Simulation summary

Ba3 Be2 O8 Sr3 (No. 1); r2SCAN meta-GGA; net magnetic moment 0.0 μB per atom
Cu1 S7 Sc3 Si1 (No. 173); r2SCAN meta-GGA; formation energy -1.5 eV per atom
Ni2 P4 Rb1 (No. 139); DFT (PBEsol); net magnetic moment 0.0 μB per atom
Ac1 Cs2 F5 (No. 62); r2SCAN meta-GGA; bulk modulus 30 GPa
Nb1 O10 V3 (No. 4), (001) facet; r2SCAN meta-GGA; surface energy 0.5 J/m²
Be3 Si1 W2 (No. 63), (100) facet; r2SCAN meta-GGA; surface energy 2.5 J/m²
Ag1 Bi3 (No. 44), (051) facet; r2SCAN+rVV10; surface energy 0.5 J/m²
In4 Mg3 (No. 65), (171) facet; r2SCAN+rVV10; work function 3.9 eV
In2 P2 Pt3 (No. 166); HSE06 hybrid DFT; theoretical band gap 0.0 eV
Al2 Li2 O5 V1 (No. 12); r2SCAN+U; largest atomic moment 2.14 μB; magnetisation 0.00 T; lead of parallel spins over the best other order -230 meV per magnetic atom
Zr2N2Po (P21/m), temperature: 300, doping: 20; scattering in proportion to the density of states in r2SCAN with spin-orbit coupling; Seebeck coefficient with 10²⁰ electrons per cm³ at 300 K, with scattering in proportion to the density of states -145 μV/K; Seebeck coefficient with 10²⁰ holes per cm³ at 300 K, with scattering in proportion to the density of states 27 μV/K
Cr1 Mo2 Ni3 O12 (No. 2); r2SCAN+D4; formation energy -1.8 eV per atom